Calculated properties

Compound; Case; Functional; Remark; Isotropic ¹⁷O hyperfine coupling a [MHz]; Axial ¹⁷O hyperfine coupling b (A∥ = a + 2b) [MHz]; Quadrupole coupling eQVzz/h of ¹⁷O [MHz]; Net spin on the atom (in its Voronoi cell) [electrons]
sapphire (Al₂O₃); defect pair of Y incorporated on the Al sublattice and Cl incorporated on the O sublattice (Y_Al–Cl_O), charge 0, spin 1/2, about C1 symmetry, nucleus: O with 3 Al at 1.83 to 1.97 Å and 1 Y at 2.35 Å, 2.35 Å from the atom with the most spin; PBEsol on HSE06 geometries; this charge is never the stable one; -35.0; -1.11; 2.36; 0.026